When an N atom (in C16H40N4Ta; bonded to C and Ta) of reacted Ta(NtBu)(NEt2)3 (turned into C16H40N4Ta (with H from the slab, on O)) on hydroxylated monoclinic HfO2(-111), with 2.3 terminal OH and 2.3 bridging OH per nm² (coverage 0.57 per nm²) is calculated with HSE06 ΔSCF on r2SCAN+rVV10 geometries (remark: its lab check passed, but had no case like this; other products may be lower), the core-level N 1s binding energy (from the vacuum level of the adsorbate-free surface, calibrated to one measured line) is 401.42 eV.
When a surface N atom (bonded to 2 Si, and to Ru of the adsorbate; 0.2 Å below the adsorbate-free surface's top heavy atom) beside intact adsorbed RuCp2 on bare β-Si3N4(0001) (coverage 0.67 per nm²) is calculated with r2SCAN ΔSCF on r2SCAN+rVV10 geometries (remark: its lab check passed, but had no case like this; the surface is metastable, as it has a lower form; partly dissociated, with a bond stretched by over 18%), the core-level N 1s binding energy (from the vacuum level of the adsorbate-free surface, calibrated to one measured line) is 402.70 eV, the core-level N 1s binding-energy shift (relative to the substrate's own line) is 0.06 eV, the initial-state part of the N 1s shift (relative to the substrate's own line) is 0.59 eV and the final-state (screening) part of the N 1s shift (relative to the substrate's own line) is -0.53 eV.
We ran HSE06 ΔSCF on r2SCAN+rVV10 geometries on an N atom (in N2, which has no bond to the surface; bonded to N; one of 2 alike) of reacted N2O (split into N2 (with no bond to the surface) and O (on Si)) on Si(100)-2×1 surface saturated with H–Si–Si–NH2 dimers, all oriented the same way within a row (adsorbate coverage of 0.85 per nm²) (remark: other products may be lower; less sure, as electrons probably drifted into a level that the hole pulls down; a charge-transfer final state, so the main line may lie higher) and found that its core-level N 1s binding energy (from the vacuum level of the adsorbate-free surface, calibrated to one measured line) is 406.05 eV.
We ran r2SCAN ΔSCF on r2SCAN+rVV10 geometries on an N atom (in C12H33HfN4, which has no bond to the surface; bonded to H, 2 C and Hf) of reacted Hf(NEtMe)4 (turned into C12H33HfN4 (with H from the slab, with no bond to the surface)) on Ru(0001), with a full layer of H in fcc hollows (coverage 0.63 per nm²) (remark: its lab check passed, but had no case like this; other products may be lower; the hole is probably overscreened in this small cell) and found that its core-level N 1s binding energy (from the Fermi level, calibrated to one measured line) is 400.53 eV.